DFT results

Formula; Case; Method; Remark; Shortest Co-Si bond distance [Å]; Maximum Co–Si bond length [Å]; Distance from surface Co to the bonded P atom of the adsorbate [Å]
CoSi2(111) without adsorbates, its outer trilayer consisting of one Co plane between two Si planes; "surface Co atom (bonded to 7 Si, and to P of the adsorbate; 0.2 Å below the adsorbate-free surface's top heavy atom) beside intact adsorbed PCl3, adsorbed at an areal density of 0.91/nm²"; r²SCAN+rVV10; at best metastable, as a reacted form is lower; 2.29; 2.63; 2.09